Simulation summary

clean Cu(111), reaction Ru(EtCp)2 → Ru(EtCp)* + EtCp* (Ru(EtCp)2 = bis(ethylcyclopentadienyl)ruthenium), 0.88 nm² cell / r²SCAN+rVV10 (remark: not checked against measurements) / reaction energy (from the separated reactants to the adsorbed products): -0.80 eV